At the HSE06 (partly with r2SCAN force constants) + T-matrix and Boltzmann transport level, an Ag-for-Zn substitution in zincite (zinc(II) oxide) (defects of charge -1 at 1×10²⁰ cm⁻³, no scattering by free electrons or holes, mean over crystal directions) (remark: the same calculation in r2SCAN missed its lab check on dopants that give free carriers; the defect's scattering is probably a little low) shows a lattice thermal conductivity at 300 K with defect scattering from force-constant changes only of 32.3 W/m·K. According to transition-state theory on RPBE//r2SCAN+rVV10, the reaction OMe* → H2C=O* + H* (ligand's decomposition on a metal; following MeOH → OMe* + H) on bare Rh(111) surface (slab model with a 0.99 nm² lateral cell) (remark: its electronic state is in doubt; r2SCAN+rVV10's magnetism here may be an artefact) has a decadic logarithm of the kinetic constant for passing over the barrier, k in s⁻¹, at 100 °C of 5.1, a decadic logarithm of the kinetic constant for passing over the barrier, k in s⁻¹, at 200 °C of 6.7, a decadic logarithm of the kinetic constant for passing over the barrier, k in s⁻¹, at 300 °C of 7.7 and a decadic logarithm of the kinetic constant for passing over the barrier, k in s⁻¹, at 400 °C of 8.5. According to PW6B95-D3(BJ)//ωB97X-D3(BJ), gaseous Mo(N(CH3)2)Br3 (remark: the singlet is spin-contaminated, so the true gap may be twice this) has a S–T gap (E_singlet − E_triplet) of 26.3 kJ/mol. According to r2SCAN+rVV10, the reaction OH(surface) + 1/2 Br2(g) → Br(surface) + 1/2 O2(g) + 1/2 H2(g) on hydroxylated tetragonal SrTiO3(001) (SrO termination, reconstructed) with Sr-Sr bridging OH and lattice OH, after replacing 1.7 OH per nm² with Br (periodic surface cell, 1.21 nm² in area) (remark: not checked against measurements) has a mean energy change of the reaction on going from zero to this coverage of 0.75 eV. At the HSE06 level, a pair made of an O monovacancy and a Mg-for-Hf substitution in o-hafnia [Pca21] (charge -1, spin 1/2, on the O site with 3 Hf at a mean 2.10 Å, about C1 symmetry, nucleus: Hf with 6 O at 2.02 to 2.20 Å, with the most spin) (remark: hardly checked against measurements for such a metal; the electron may be partly the host's own; the orbital term is left out, and may be large; the isotropic part lacks core polarization) shows a hafnium-177 hyperfine interaction tensor eigenvalue closest to zero of 154 MHz, a hafnium-177 hyperfine interaction tensor eigenvalue with the middle absolute value of 157 MHz and a ¹⁷⁷Hf A-tensor eigenvalue of largest magnitude of 185 MHz. At the r2SCAN+rVV10 level, the band of the As-H stretch of AsH2 bonded to Si (the higher in wavenumber of 2 such; one mode per cell) at the reacting site after the step AsH3(g) → AsH2* + H* (at the two atoms of one dimer (bare Si and bare Sn)) on clean (2 × 1) Si(001) surface (computational cell 2.4 nm² in area) (remark: not checked against measurements; the product may have lower forms) shows an infrared intensity per cell for polarization perpendicular to the surface of 3.1 km/mol. At the HSE06 level, an Al vacancy close to the SiO2/Al0.25Ga0.75N interface for the two polar orientations of Al0.25Ga0.75N (3.1 Å from interface 1 toward the Al0.25Ga0.75N bulk, metal-polar (0001) Al0.25Ga0.75N/SiO2 boundary, bonds to 4 N) (remark: one site in one model; the defect moves or rebonds away from this site; not converged with the cell's size; an unsure charge correction; this method missed its lab check; includes rebonding) shows a vertical trap level above EV of Al0.25Ga0.75N, charge state +4 → +3 of 1.24 eV, an E_relax after vertical transition (+4 → +3) of 0.97 eV, a vertical trap level above EV of Al0.25Ga0.75N, charge state +3 → +4 of -0.58 eV, an E_relax after vertical transition (+3 → +4) of 0.85 eV and a 1D configuration coordinate offset ΔQ, charge states +4/+3 of 5.3 amu^½ Å. At the HSE06 on r2SCAN geometries level, an O atom (bonded to 3 In; 3.55 Å from the defect) at an O vacancy with one H 2.6 Å away (charge -1; as H on metal; the missing O was bonded to 3 In and 1 Ga; the metals nearest to the vacant site are In at 1.7 Å, Ga at 2.2 Å, In at 2.2 Å, Ga at 2.5 Å and Ga at 3.5 Å) in indium gallium oxide (amorphous, 2 In per 1 Ga) (remark: such values missed their lab check; a learned potential made the glass; metals trap two of the electrons, and in HSE06 such forms are almost never as stable as charge +1; the sign means little, as η is near 1) shows a ¹⁷O quadrupole coupling constant (C_Q) of 3.49 MHz. At the PBEsol ΔSCF on r2SCAN+rVV10 geometries level, an N atom (bonded to 2 C and Zr, and to Al of the surface; one of 2 alike) of intact adsorbed ZrCp(NMe2)3 on bare Al(111) (coverage 0.91 per nm²) (remark: not checked against measurements; partly dissociated, with a bond stretched by over 18%) shows a core-level N 1s binding-energy shift (relative to N bonded to 2 C and Zr in gaseous ZrCp(NMe2)3, a mean over 3 such atoms, after adding the adsorbate-free surface's work function) of -0.14 eV. At the PBEsol level, yttrium-doped ZrO2, antipolar orthorhombic phase (Pbca), 12.5% of cation sites doped, 3.12% of oxygen sites vacant as compensation (Zr28Y4O62 SQS supercell, one configuration, matched to the polar phase's (001) plane at 0% biaxial strain, own lowest-energy orientation) (remark: not checked against measurements) shows a min(apc, bpc, cpc) of 5.084 Å, a bpc (apc ≤ bpc ≤ cpc) of 5.090 Å and a longest pseudocubic axis of 5.268 Å. According to RPBE ΔSCF on r2SCAN+rVV10 geometries, a Si atom (bonded to 3 H and N, and to Ru of the surface) of intact adsorbed SiH3(NEt2) on (2×2)-O/Ru(0001) (0.25 ML, hcp hollow) (at a coverage of 0.99/nm²) (remark: its lab check passed, but had no case like this; at best metastable, as a reacted form is lower) has a Si 2p3/2 binding energy (referenced to the Fermi level, calibrated to one measured line) of 100.52 eV. At the DD-RSH-CAM level, a Bi-for-As substitution in α-arsenic selenide (Wyckoff position 4e, coordinated by 3 Se at 2.43 Å on average) (remark: this charge state isn't settled) shows a Bi–Se nearest-neighbour bond length for charge +2 of 2.69 Å, an off-centre displacement of the Bi atom at charge +2 of 0.60 Å, a Bi–Se nearest-neighbour bond length for charge 0 of 2.65 Å, an off-centre displacement of the Bi atom at charge 0 of 0.24 Å, a Bi–Se nearest-neighbour bond length for charge -2 of 2.69 Å and an off-centre displacement of the Bi atom at charge -2 of 0.29 Å. According to G0W0@ωB97X-D3(BJ)//ωB97X-D3(BJ), gaseous MoOCl(OiPr) (name: chloro(isopropoxo)oxomolybdenum) (remark: not checked against measurements) has a binding energy of occupied level 1, counted from the highest, with levels of like energy grouped of 8.5 eV, a binding energy of occupied level 2, counted from the highest, with levels of like energy grouped of 9.1 eV, a binding energy of occupied level 3, counted from the highest, with levels of like energy grouped of 11.2 eV, a binding energy of occupied level 4, counted from the highest, with levels of like energy grouped of 11.2 eV, a binding energy of occupied level 5, counted from the highest, with levels of like energy grouped of 11.5 eV and a binding energy of occupied level 6, counted from the highest, with levels of like energy grouped of 11.5 eV. At the DD-PBE0 level, an O vacancy holding one H in amorphous In-Nb oxide (In:Nb = 5:1) (remark: a learned potential made the glass; not checked against measurements; single trapped electrons weren't searched, and may be lower in hybrids; some of its traps are shallow in r2SCAN, and may ionise in a larger cell) shows a site-to-site variation (standard deviation) of the +1/-1 defect level of 0.27 eV and a standard deviation among sites of the charge-state transition level (+1/-1), after any energetically downhill hop in either charge state of 0.24 eV. At the PBEsol (partly with r2SCAN force constants) + T-matrix and Boltzmann transport level, Re on Si's site in 4H-SiC [P63mc] (4H polytype, hexagonal (h) Si site, charge +1, 2 unpaired electrons, no free-carrier scattering, averaged over directions) (remark: the same calculation in r2SCAN missed its lab check on dopants that give free carriers; the defect's scattering is probably a little low; leaves out scattering by the defect's spin or reorientation; from a small supercell, whose images affect the defect strongly) shows a κ_lat(300 K) at a defect concentration of 1×10¹⁷ cm⁻³ of 417 W/m·K, a lattice thermal conductivity at 300 K for a defect concentration of 1 × 10¹⁸ cm⁻³ of 377 W/m·K, a lattice thermal conductivity at 300 K for a defect concentration of 1 × 10¹⁹ cm⁻³ of 277 W/m·K and a lattice thermal conductivity at 300 K for a defect concentration of 1 × 10²⁰ cm⁻³ of 127 W/m·K. At the HSE06-D3(BJ)//r2SCAN+rVV10 with a CCSD(T) cluster correction level, the etch step (*O)3Si(NH2) + HF(g) + HF(g) → (*O)3SiF + HF(g) + NH3(g) (HF replacing NH2, with a second HF as the proton's relay) on α-cristobalite SiO2(101) with 4.9 NH2 per nm² (simulation box with 1.63 nm² in-plane area) (remark: not checked against measurements; the surface is metastable, as it has a lower form) shows a co-adsorption energy of the two reactant molecules (negative if bound) of -1.28 eV, an E(separated products) − E(separated reactants) of -0.68 eV, a reaction energy ΔEr (free reactants to adsorbed products, desorption excluded) of -1.45 eV and an energy required to desorb both gaseous products of 0.77 eV. At the DD-PBE0 level, oxygen interstitial defect in a-In-Zn-O, In/Zn = 1/3 (at a site where it rests at charge 0 as a peroxide ion, with O bonded to Zn at 2.01 Å, Zn at 2.09 Å, In at 2.21 Å, and O bonded to Zn at 1.97 Å, In at 2.15 Å) (remark: a learned potential made the glass; not checked against measurements, and a related check on crystals missed; a single hole may be bound too weakly; one site in one model) shows an effective U parameter (correlation energy) of -1.05 eV. According to RPBE//rev-vdW-DF2, CHOH adsorbed on Mo(110) already carrying 2.9 (CH3)3CN adsorbates per square nanometre (slab area 1.75 × 10⁻¹⁴ cm² per cell) (remark: the same calculation in rev-vdW-DF2 missed its lab check on clean surfaces; an adsorbed state may be short-lived; the clean surface's cell may differ in width) has a ΔE_ads relative to the clean surface (positive = weaker adsorption) of 0.45 eV. At the r2SCAN ΔSCF level, an In atom (with a share of the trapped electrons; neighbours O at 2.11, 2.21, 2.29 and 2.35 Å; nearest metal Zn at 2.64 Å; 1.54 Å from the defect) at an O vacancy (charge 0; the missing O was bonded to 2 In and 2 Zn; nearest metals In at 1.5 Å, Zn at 1.9 Å, Zn at 2.4 Å, In at 2.5 Å and Zn at 2.9 Å) in amorphous In-Zn oxide (In:Zn = 1:2) (remark: not checked against measurements; a learned potential made the glass; includes a lasting rearrangement of the glass) shows an In 3d XPS binding energy shift vs. the mean over In atoms in the defect-free film of -0.32 eV. At the r2SCAN+rVV10 level, one N2 molecule in amorphous Y2O3 network (at one cell's bottleneck, in a ring of 4 Y and 4 O atoms, centred 1.33 Å from the nearest atom of the undisturbed glass, closest contact N to O 2.00 Å, at the transition state) (remark: a learned potential made the glass; bonds of the glass change; the gas is partly an ion, which semilocal DFT favours; a lower path may be missing) shows a largest harmonic wavenumber of the guest species with the host immobilized of 2220 cm-1, a 2nd highest harmonic vibrational wavenumber of the guest in the rigid glass of 490 cm-1, a 3rd highest harmonic normal-mode frequency of the gas species with the glass network fixed of 350 cm-1, a 4th highest harmonic frequency of the guest (host atoms fixed) of 300 cm-1 and a 5th highest harmonic frequency of the guest (host atoms fixed) of 270 cm-1. At the ωB97M-V//ωB97X-D3(BJ) level, the reactant complex of the gas-phase protolysis Rh(CH2CHCHCH2)Cp + CH3C(O)OH → Rh(CH2CHCHCH2)(CH3C(O)O) + CpH (S = 0) (remark: not checked against measurements) shows a H_rel (298 K, separated reactants as zero) of -33.6 kJ/mol. According to RPBE//rev-vdW-DF2, the reaction SiH2I2* → SiHI2* + H* on Si-terminated IrSi(011) (axes b < a < c) precovered with 2.5 CH2CHCH2 per nm² (slab area 1.57 × 10⁻¹⁴ cm² per cell) (remark: it may split as it lands; the reactant is unbound in this method, so this means little) has a forward activation barrier from the adsorbed reactant of 0.84 eV. At the DD-RSH-CAM level, a Re-for-Al substitution in aluminum antimonide (AlSb) [F-43m] shows a luminescence band width at 300 K for capture of a hole by the defect with charge -1 of 0.25 eV. At the HSE06 level, a C-for-Al substitution in wurtzite aluminum nitride [P63mc] (μ_tot(q = +1) = 0 μB, μ_tot(q = 0) = 1 μB) (remark: one vibration describes it poorly; such values missed their lab check) shows a Huang–Rhys factor on the q = +1 potential energy surface, starting from the q = 0 structure of 18, an effective mode energy in charge state +1, one-dimensional +1/0 configuration coordinate of 77 meV, an effective mode energy in charge state 0, one-dimensional +1/0 configuration coordinate of 40 meV and a luminescence band width at 0 K for capture of a hole by the defect with charge 0 of 0.46 eV.